Formula, Symmetry, Theory, Volume [Å³/atom]
S2Sc3, R-3m, PET-OMat-S (machine-learned potential), 20
Co3Ga2V, P4/mmm, LDA, 11